Calculated properties

| Compound | Theory | Activation barrier from the adsorbed reactant [eV] | Energy of the transition state relative to the gas-phase reactant [eV] |
|---|---|---|---|
| cleavage of a bond to H in BH2N(C(CH3)(NCH3))(CH3)* forming BHN(C(CH3)(NCH3))(CH3)* and H* on ruthenium (10-15) | RPBE//rev-vdW-DF2 | 0.14 | -1.39 |